We ran r2SCAN+rVV10 on a slab model of the cubic HfO2 (100) surface (Fm-3m, free-standing, 4 cation layers) (unpassivated) (remark: not checked against measurements; the film left that phase as it relaxed, and what it became depends on the search) and found that its mean bond length in cation layer 1 (counted from the surface, mean of both faces) is 2.039 Å and its mean bond length in cation layer 2 (counted from the surface, mean of both faces) is 2.092 Å. When a substrate-free ZrO2 film 8 cation layers thick, cut parallel to the (110) plane of the monoclinic P21/c crystal (double-sided H2O adsorption, 2 per side per 39 Å² cell) is calculated with r2SCAN+rVV10 (remark: not checked against measurements), the mean bond length in cation layer 1 (counted from the surface, mean of both faces) is 2.124 Å, the mean bond length in cation layer 2 (counted from the surface, mean of both faces) is 2.149 Å, the mean bond length in cation layer 3 (counted from the surface, mean of both faces) is 2.140 Å and the mean bond length in cation layer 4 (counted from the surface, mean of both faces) is 2.143 Å. When a substrate-free Hf0.5Zr0.5O2 film 7 cation layers thick, cut parallel to the (-101) plane of the monoclinic P21/c crystal (Hf/Zr/Hf/Zr plane sequence, bare faces) is calculated with r2SCAN+rVV10 (remark: not checked against measurements), the mean bond length in cation layer 1 (counted from the surface, mean of both faces) is 2.037 Å, the mean bond length in cation layer 2 (counted from the surface, mean of both faces) is 2.130 Å, the mean bond length in cation layer 3 (counted from the surface, mean of both faces) is 2.154 Å and the mean bond length in cation layer 4 (counted from the surface, mean of both faces) is 2.132 Å.